Task: estimate the r2SCAN meta-GGA result for the (10-11) facet of Cu3Pd2Sr (space group P6/mmm) (outermost layer half a layer of Pd, subsurface Cu).
Answer: work function 4.22 eV

Q: What does r2SCAN meta-GGA give for the (110) facet of In3SeS3 (space group I-43m) (outermost layer half a layer of In2Se2S2, subsurface In3SeS3)?
A: The work function is 4.41 eV.

Q: What does r2SCAN meta-GGA give for the (001) facet of Au3Ba2 (space group Cmcm) (outermost layer Au3Ba2, subsurface Au3Ba2)?
A: The work function is 2.69 eV.

Q: What does r2SCAN meta-GGA give for the (001) facet of CuBaN (space group C2/c) (outermost layer Ba, subsurface N)?
A: The work function is 2.39 eV.

Q: What does r2SCAN meta-GGA give for the (001) surface of Ni2Co3O8 (space group C2/m) (ending in 2 O over Ni)?
A: The work function is 6.03 eV.

Task: estimate the r2SCAN meta-GGA result for the (10-11) surface of La2Au4SnBi (space group P-3m1) (ending in Au over Au).
Answer: work function 4.16 eV

Task: estimate the r2SCAN meta-GGA result for the (001) facet of Fe5B6 (space group Cmmm) (outermost layer half a layer of Fe2B4, subsurface Fe3B2).
Answer: work function 4.77 eV

Q: What does r2SCAN meta-GGA give for the (110) surface of Fe5Si2B (space group I4/mcm) (ending in half a plane of Fe2Si2 over 2 Fe)?
A: The work function is 4.54 eV.

Q: What does r2SCAN meta-GGA give for the (100) facet of PtCr3N (space group P-4m2) (outermost layer Cr2N, subsurface CrPt)?
A: The work function is 4.05 eV.

Q: What does r2SCAN meta-GGA give for the (100) facet of AlPd2Sr2 (space group Fdd2) (outermost layer Sr, subsurface Pd)?
A: The work function is 2.70 eV.

Task: estimate the r2SCAN meta-GGA result for the (101) facet of V2CsOS2 (space group P4/mmm) (outermost layer S, subsurface CsV).
Answer: work function 3.54 eV

Q: What does r2SCAN meta-GGA give for the (0001) facet of Pd3Sr2Ge (space group R-3m) (outermost layer half a layer of Ge, subsurface Sr)?
A: The work function is 2.16 eV.

Q: What does r2SCAN meta-GGA give for the (111) facet of Heusler SnNbCo2 (outermost layer half a layer of Nb, subsurface Co)?
A: The work function is 3.18 eV.

Task: estimate the r2SCAN meta-GGA result for the (10-11) facet of Rh3Y7 (space group P6_3mc) (outermost layer Rh, subsurface 2 Y).
Answer: work function 3.14 eV

Task: estimate the r2SCAN meta-GGA result for the (111) facet of AlRhLi2 (space group F-43m) (outermost layer Li, subsurface Al).
Answer: work function 2.73 eV

Q: What does r2SCAN meta-GGA give for the (10-11) surface of Zr5Sb3P (space group P63/mcm) (ending in Zr2P over ZrSb)?
A: The work function is 3.83 eV.

Task: estimate the r2SCAN meta-GGA result for the (010) facet of AuNi2Y2 (space group Cmmm) (outermost layer half a layer of Au, subsurface Y).
Answer: work function 4.04 eV

Task: estimate the r2SCAN meta-GGA result for the (111) facet of perovskite-type Rh3SmB (outermost layer half a layer of B, subsurface SmRh3).
Answer: work function 4.37 eV

Q: What does r2SCAN+rVV10 give for the (010) facet of RuLa5Te2 (space group Pbam) (outermost layer La, subsurface Te)?
A: The work function is 2.80 eV.

Task: estimate the r2SCAN meta-GGA result for the (001) surface of NaAuIn2 (space group Cmcm) (ending in half a plane of NaAu over In).
Answer: work function 3.38 eV

Q: What does r2SCAN meta-GGA give for the (201) facet of Ir6MnW (space group P4/mmm) (outermost layer Ir6MnW, subsurface Ir6MnW)?
A: The work function is 5.25 eV.

Q: What does r2SCAN+rVV10 give for the (001) facet of Y6Se5 (space group C2/m) (outermost layer half a layer of Se, subsurface 3 Y)?
A: The work function is 4.18 eV.

Task: estimate the r2SCAN meta-GGA result for the (010) facet of Co4HfSc3 (space group Pmmm) (outermost layer ScHfCo2, subsurface Sc2Co2).
Answer: work function 4.19 eV

Q: What does r2SCAN+rVV10 give for the (110) facet of Pa3Sb4 (space group I-43d) (outermost layer Sb, subsurface Pa)?
A: The work function is 4.16 eV.